First-principles data

Within DFT-HSE06, MoW3Zr6 (Amm2) (remark: doubtful: it includes the strain energy of another functional's geometry) is found to have a mixing energy relative to Zr3W2 and Zr3Mo2 in the I4/mmm structure of 0.155 meV atom⁻¹.